Calculated properties

Ti5Mn4Co in P4/mmm by BLYP → magnetic moment per atom 0.21 μB per atom
(110)-oriented Fe4Ge surface in I4/m, 8.7 Å thin film by HSE06 → magnetic moment per atom 2.33 μB per atom
(001)-oriented CoNi5 surface in P2/m, 18.0 Å thin film by r2SCAN → magnetic moment per atom 0.90 μB per atom
(11-20)-oriented RbCrVCl6 surface in P312, 9.3 Å thin film by HSE06 → magnetic moment per atom 0.67 μB per atom
Sr2FeMoO6 in I4/m, (100) surface, 8.3 Å film by r2SCAN (remark: doubtful) → magnetic moment per atom 0.40 μB per atom
Ba3PdPt2Mn3Ga3 in Cm by HSE06 → magnetic moment per atom 1.01 μB per atom
(100)-oriented FeTi2Si2 surface in P4/mbm, 9.0 Å thin film by r2SCAN+rVV10 (remark: doubtful) → magnetic moment per atom 0.28 μB per atom
Fe5Al4Si in P4/mmm, (110) surface, 8.0 Å film by r2SCAN → magnetic moment per atom 0.91 μB per atom
Fe4Co in Fmmm, (001) surface, 9.9 Å film by BEEF-vdW → magnetic moment per atom 2.47 μB per atom
(110)-oriented VPd5Cu4 surface in P4/mmm, 8.5 Å thin film by LDA → magnetic moment per atom 0.17 μB per atom
VTeSe4 in C2/m, freestanding sheet, number of layers: 1 by HSE06+D3(BJ) → magnetic moment per atom 0.17 μB per atom
Co3Ga, (100) film, about 7 Å thick by PBEsol → magnetic moment per atom 1.02 μB per atom